Computed values

| Formula | Symmetry | Case | Theory | Remark | Result |
|---|---|---|---|---|---|
| gaseous W(CO)5(OH2) | - | name: aquapentacarbonyltungsten | binary-encounter-Bethe (BEB) theory on G0W0 levels//ωB97X-D3(BJ) | not checked against measurements | total ionisation cross section σ<sub>ion</sub> for 8 eV electrons 0.194 Å²; total ionisation cross section σ<sub>ion</sub> for 10 eV electrons 1.43 Å²; total ionisation cross section σ<sub>ion</sub> for 12 eV electrons 2.55 Å²; total ionisation cross section σ<sub>ion</sub> for 15 eV electrons 4.12 Å²; total ionisation cross section σ<sub>ion</sub> for 20 eV electrons 8.67 Å²; total ionisation cross section σ<sub>ion</sub> for 30 eV electrons 16.0 Å² |
| hydrogen interstitial (H_i) in a-In-Sn-Zn-O with In:Sn:Zn = 1:1:1 | - | charge -1, with H bonded to Zn at 1.74 Å, Sn at 1.78 Å, and 2.44 Å from the nearest O | r2SCAN | a learned potential made the glass; this method's wavenumbers just missed their lab check | maximum harmonic vibrational wavenumber of H 1704 1/cm; Bader charge of the hydrogen atom -0.40 e |
| IrAl intermetallic | Pm-3m | vacancy-mediated Rh diffusion, on Ir's site, paired with a vacancy of Ir | r2SCAN | not checked against measurements; the ideal crystal is unstable in this method | vacancy–solute binding energy, positive for attraction -0.01 eV |
| rhombohedral LaAlO3 | R-3c | interstitial C | DD-RSH-CAM | a lower state may be missing; a further charge may be stable; this method missed its lab check | highest stable charge state 4 e; lowest charge state that is stable -2 e |
| layered hexagonal (held flat) GaN with Zn on 8.33% of the cation sites and Zr on 8.33% of the cation sites | - | clamped to the wurtzite phase's (0001) plane at +2% biaxial strain, one quasi-random Ga40Zn4Zr4N48 cell | HSE06 on r2SCAN+rVV10 geometries | this method missed its lab check | computed energy band gap (counting any defect levels) 2.60 eV |
| amorphous GeSe2 | - | one CO2 molecule, at one cell's bottleneck, centred 2.42 Å from the nearest atom of the undisturbed glass, closest contact O to Se 2.83 Å | transition-state theory on r2SCAN+rVV10 | not checked against measurements; a learned potential made the glass; uncertain by an order of magnitude or more; a real film may be far more permeable | log10 of that cell's dilute-gas permeability in mol/(m s Pa) at 200 °C -23.3; log10 of that cell's dilute-gas permeability in mol/(m s Pa) at 400 °C -20.8 |
| H-covered Ge(111) with one adatom bound to each topmost Ge | - | etch step (*Ge)SiCl3 + HCl(g) → *GeH + SiCl4(g) (HCl breaking the last Si-Ge back bond), 1.25 nm² cell | HSE06-D3(BJ)//r2SCAN+rVV10 | its k-points omit Γ, so the gap may be too wide | computed thin-slab energy gap before the reaction step, taking surface states into account 1.82 eV; energy of the highest occupied state of the initial slab, referenced to vacuum -5.17 eV; vacuum-aligned LUMO level of the starting slab -3.34 eV; computed thin-slab band gap including surface states at the transition state 1.55 eV; computed thin-slab band gap including surface states after the reaction step and removal of any gaseous product 1.82 eV; highest occupied eigenvalue of the reacted slab, referenced to the vacuum level, with no gas-phase products present -4.87 eV |
| otherwise hydrogen-terminated Si(110) surface | - | band of the antisymmetric C-H stretch of CH3 bonded to Si (2 modes per cell) at the reacting site after the step Ga(CH3)3(g) → Ga(CH3)2* + CH3* (at two bonded surface atoms (bare Si and bare Si)), 1.3 nm² cell | rev-vdW-DF2 | not checked against measurements; the product may have lower forms | I<sub>IR</sub> per cell (E ⊥ surface) 0.1 km/mol |